Calculated properties

hydroxylated β-Ga2O3(010), with 5.8 terminal OH and 5.8 bridging OH per nm², surface Ga atom (bonded to 5 O, and to O of the adsorbate; 1.8 Å below the adsorbate-free surface's top heavy atom) beside the adsorbed product of the step O-GaMe2* + O3 → O-GaMe(OOOMe)* (earlier: GaMe3 binds at O-H and loses Me as CH4), coverage 0.73 per nm² by r²SCAN ΔSCF on r²SCAN+rVV10 geometries (remark: its lab check passed, but had no case like this; the product may have lower forms) -> binding energy offset of the gallium 2p3/2 photoemission peak from the substrate's own peak -0.18 eV, ΔBE_initial(Ga 2p3/2) vs. substrate peak -0.35 eV, final-state term of ΔEB(Ga 2p3/2) relative to the substrate peak 0.17 eV